{"formula": "uncovered, distorted (100) face of TaN in its cubic phase", "case": "surface Ta atom (bonded to 5 N, and to Ge of the adsorbate; 0.6 Å below the adsorbate-free surface's top heavy atom) beside reacted GeCl4 (split into Cl2Ge (on Ta) and 2 × Cl (on Ta)), 0.65 nm⁻² coverage", "xc": "r2SCAN ΔSCF on r2SCAN+rVV10 geometries", "remark": "its lab check passed, but had no case like this; the thin slab distorts; the surface is metastable, as it has a lower form; the slab is probably too thin, so it may be 0.4 eV off; other products may be lower", "tantalum 4f7/2 core-electron binding energy shift (ΔCEBE) from the same level in the substrate [eV]": -0.54, "initial-state component of the Ta 4f7/2 binding energy shift with respect to the substrate line [eV]": -0.66, "final-state term of ΔEB(Ta 4f7/2) relative to the substrate peak [eV]": 0.12}